GeSi5N8 (R-3m), neutral Si vacancy (V_{Si}) (6-fold site), 28 atoms/cell by DFT-PBE (remark: doubtful: the moment doesn't fit the electron count, so bands are partly filled on this k-mesh) → net spin magnetisation per cell 0.628 μB, largest single-site spin moment (m_max) 0.084 μB